Calculated properties

We ran RPBE on S replacing Si at the Σ11 (113)[1-10] STGB in fluorite-structure NiSi2 (one solute per 0.72 nm² of boundary area) (remark: not checked against measurements) and found that its impurity segregation energy at the most favourable site with respect to a substitutional lattice site in bulk NiSi2 (negative = exothermic) is -1.37 eV.